DFT results

Task: estimate the DFT (r2SCAN) result for one impact of a neutral 25 eV Ar atom on Si(111) bearing one H on each top Si atom, 5.2 per nm² of these then exchanged for Cl (incident along the surface normal, aim point 0.1 Å from the topmost Si, trajectory 0.10 Å from H (1.5 Å above the top) and 0.10 Å from a top Si, T = 0 K, at peak force on the projectile) (remark: not checked against measurements; one trajectory, not a mean).
Answer: potential energy with respect to the substrate at rest and the projectile at infinite separation 7.42 eV